Calculated properties

gallium antimonide (space group F-43m, no. 216), substitutional Mg on the Ga site at the Sb-core 90° Shockley partial, Burgers vector 1/6⟨112⟩, line along ⟨110⟩, glide plane (111), core structure: glide set, with the double-period reconstruction, one defect per 17.3 Å of line; DFT (r2SCAN); nearest-neighbor distance of Mg at the dislocation core, charge state -1: 2.77 Å; Löwdin atomic charge of Mg at the dislocation core (defect charge state -1): 1.33 e; separation between the most favourable binding site and the centre of the dislocation core in charge state -1: 4.5 Å; excess Voronoi cell volume in the defect-free core at its preferred segregation site (charge state -1): 6.3 %